wurtzite AlN, Ti–Zn defect pair (Ti_Al–Zn_Al), charge -1, spin 1/2, about Cs symmetry, nucleus: Al with 4 N at 1.84 to 1.90 Å, 3.12 Å from the atom with the most spin, mean of 2 alike by r²SCAN on HSE06 geometries -> ²⁷Al quadrupolar coupling constant 3.22 MHz, local spin population from Voronoi analysis 0.002 electrons
corundum (Al2O3), F–Zn defect pair (F_O–Zn_Al), charge +1, spin 1/2, about C1 symmetry, nucleus: Al with 6 O at 1.85 to 1.95 Å, 1.95 Å from the atom with the most spin by r²SCAN on HSE06 geometries -> ²⁷Al quadrupolar coupling constant 3.81 MHz, local spin population from Voronoi analysis -0.005 electrons